Calculated properties

According to PET-MAD-S 1.6 (machine-learned potential), In6P3As2Sb in P-4m2, No. 115 has a shear modulus (Hill average) of 25.86 GPa, a Young's modulus (Hill average) of 67.51 GPa, an elastic constant C11 of 97.37 GPa, an elastic constant C12 of 28.75 GPa, an elastic constant C13 of 46.67 GPa and an elastic constant C33 of 80.36 GPa. According to DFT-PBEsol, InCu3O2 in R-3m, No. 166 (under 15 GPa) has a resistivity times mean free path, ρλ (along c) of 55.43 10⁻¹⁶ Ω m².